When the reaction O-[C3H9Si]* + MoO2Cl2 → O-MoO2Cl* + [C3H9Si]Cl at a full inhibitor layer of hexamethyldisilazane (bound by SiMe3(NHSiMe3) + H* → SiC3H9* + SiC3H11N; 2.8 per nm²), less one molecule per cell, on amorphous SiO2 with 4.1 OH/nm² (1.45 nm² periodic slab, gas held at 10 Pa) is calculated with transition-state theory on HSE06-D3(BJ)//r2SCAN+rVV10 (remark: not checked against measurements; one patch of a glass that a learned potential made; the slab has a lower form; with estimated vibrations), the log10(k/s⁻¹) from the adsorbed state at 400 °C is 0.7.
We ran DFT (r2SCAN) on an O atom (bonded to 4 In; 3.26 Å from the defect) at an O vacancy holding two H (charge +2; as one H on metal and a hydroxyl; the missing O was bonded to 4 In; nearest metals In at 2.1 Å, In at 2.2 Å, In at 2.7 Å, In at 3.1 Å and In at 3.5 Å) in amorphous In-Zn-O with In:Zn = 2:1 (remark: not checked against measurements; a learned potential made the glass; without the cell's charged background, about 0.2 eV higher per unit of positive charge; with the core hole its sign may differ) and found that its initial-state ΔBE(O 1s) vs. the O mean in the defect-free film is 0.57 eV and its initial-state O 1s core-level binding energy shift relative to the same atom in the defect-free structure is -0.09 eV.
We ran r2SCAN+rVV10 on rev-vdW-DF2 geometries on an ordered monolayer of the phosphonic acid C10H6F17O3P (R-PO(OH)2 → RPO3H* + ½ H2, R = 1H,1H,2H,2H-perfluorodecyl) on clean silver (111) surface (1-molecule cell, 3.47 molecules/nm²) (remark: not checked against measurements) and found that its reaction energy per molecule relative to the uncoated surface and gas-phase molecules (negative = favorable) is -2.20 eV and its WF of the uncoated surface is 4.56 eV.
We ran harmonic transition-state theory on optB88-vdW//rev-vdW-DF2 on the elementary step RhCl(CO)2* + * → RhCl(CO)* + CO* on Rh(211) (remark: the same calculation in rev-vdW-DF2 missed its lab check on barriers; it probably has a faster way to split) and found that its base-10 logarithm of the forward reaction rate constant in s⁻¹ at 200 °C is 12.5, its base-10 logarithm of the forward reaction rate constant in s⁻¹ at 300 °C is 12.5, its base-10 logarithm of the forward reaction rate constant in s⁻¹ at 400 °C is 12.6, its log10 of the site-normalized backward rate constant in s⁻¹ at unit coverages, 300 °C is 8.6 and its log10 of the reactive sticking probability at 300 °C is 0.0.
We ran PBEsol (partly with r2SCAN force constants) + T-matrix and Boltzmann transport on Ga_Ge in rutile GeO2 (q = -1, defect density 1×10²⁰ cm⁻³, without phonon-carrier scattering, orientational average) (remark: the same calculation in r2SCAN missed its lab check on dopants that give free carriers) and found that its LTC at 300 K with the defect modelled solely by its mass difference ΔM is 44.9 W m⁻¹ K⁻¹.
We ran ωB97M-V//r2SCAN+rVV10 on acetylacetone (enol) adsorbed on bare MgO(100) (coverage 0.71 per nm², intact) (remark: at best metastable, as a reacted form is lower in r2SCAN+rVV10) and found that its adsorption energy E_ads (negative = exothermic) is -0.98 eV.
We ran RPBE//r2SCAN+rVV10 on the reaction In(OCH3)* + 2 F* → In vacancy + InF2(OCH3)(g) at a top In atom (originally bonded to 6 F) on InF3(01-12) facet (1.17 nm² supercell) (remark: not checked against measurements) and found that its energy change on desorption of the etch product is 3.31 eV.
When solid Ga2(OSiMe3)2Cl4 (hypothetical molecular crystal built by substitution into the Al analogue's structure, P21/c, 2 f.u. per primitive cell) is calculated with rev-vdW-DF2 (remark: this method missed its lab check on differences between like compounds; melting and decomposition are ignored; this method overstates metal-organics' vapor pressures, on average over tenfold; this functional's sublimation energies depend on the pseudopotentials), the log₁₀(P_sat/Pa) at 25 °C is -0.8, the log₁₀(P_sat/Pa) at 75 °C is 1.8, the log₁₀(P_sat/Pa) at 125 °C is 3.8 and the T_sub at a vapor pressure of 1 Torr is 355 K.
When the gas-phase reaction Ir(PF3)2⁻ → Ir(PF3) + PF3⁻ is calculated with ωB97M-V//ωB97X-D3(BJ) (remark: not checked against measurements), the dissociation energy at 0 K is 4.38 eV.
When a V_O–2H complex in amorphous InGaZnO4 (quench rate 3 K/ps) (Fermi level at the CB minimum, reservoirs ½O2 and ½H2) is calculated with hybrid DFT (HSE06) (remark: a learned potential made the glass; not checked against measurements), the standard deviation of the formation energy over sites, charge state +2 is 0.45 eV and the standard deviation of the formation energy over sites, charge state 0 is 0.47 eV.
When gaseous Y(OH)3 is calculated with PBE0-D3(BJ), the magnitude of the dipole moment is 0.03 D, the HOMO level is -8.00 eV, the calculated H-L gap is 6.66 eV, the E_ZPE is 97.1 kJ mol⁻¹, the standard entropy S° at 298 K is 342 J/(mol K) and the harmonic frequency of the strongest IR band is 611 cm^-1.
When In-doped 4H-SiC (P6₃mc, 3.0×10²¹ cm⁻³, 6.25% of C sites substituted) (neutral dopants periodically arranged on hexagonal sites (4 Si neighbors, symmetry 3m), undoped lattice constants from r2SCAN, SOC omitted) is calculated with HSE06 on r2SCAN geometries (remark: not checked against measurements; another form is close in energy, and other methods may prefer it), the calculated mean energy of the majority-spin In p level in the gap (above the valence band edge) is 2.19 eV, the calculated bottom of the majority-spin In p level in the gap (above the valence band edge) is 1.76 eV, the calculated top of the majority-spin In p level in the gap (above the valence band edge) is 2.67 eV, the majority-spin In p gap-state occupancy is 95 % and the share on In of the majority-spin In p level in the gap is 33 %.